At the r2SCAN level, the (100) surface of SrPdIn (space group Pnma) shows a surface energy of 0.9 J/m2. According to a model fitted to full electron-phonon transport (PBEsol, on bands fitted to HSE06's), SrHfN2 (space group P4/nmm) has a best power factor with electrons, as a mean over directions, by a model fitted to full matrix elements of 6.4 μW/(cm K²). At the anisotropic Eliashberg theory in r2SCAN level, Cu7Ag (space group P4/mmm) (spin-orbit: if heavy) shows a superconducting temperature by anisotropic Eliashberg theory in r2SCAN, with any correction for spin-orbit coupling of 0.0 K. According to r2SCAN, Bi12SbO20 (space group I23) has a width of the clear window above the lowest plasmon of 0.19 eV, a width of the hyperbolic range of photon energy of 0.00 eV, a chroma C* of 6, a lightness L* of 47, a redness a* of -1 and a yellowness b* of -6.